DFT results

Crystal & Space group & System & Method & Result \\
\hline
ordered YTiGe0.5Si0.5 & P4mm, tetragonal & Ga-for-Ge substitution, 1/4 substitution & LDA & a-axis lattice constant 3.960 Å; c lattice constant 7.499 Å; avg. dopant–NN distance (9 neighbors) 2.846 Å; change in cell volume per atom 0.263 % \\
ordered Cs0.25Rb0.75Au & P4/mmm, tetragonal & Cd-for-Au substitution, x_Cd = 12.5% & LDA & a-axis lattice constant 5.809 Å; c lattice constant 7.517 Å; avg. dopant–NN distance (14 neighbors) 3.732 Å; change in cell volume per atom 3.094 % \\
TaVO5 & P2/m & - & r2SCAN & a-axis lattice constant 5.138 Å; unit cell dimension b 3.416 Å; c lattice constant 12.16 Å; calculated density 4.856 g/cm3; ⟨dNN⟩ 1.785 Å; conventional unit cell angle β 91.66 ° \\
ZrTiC2 & R-3m & - & PBE & a-axis lattice constant 3.210 Å; c lattice constant 15.63 Å \\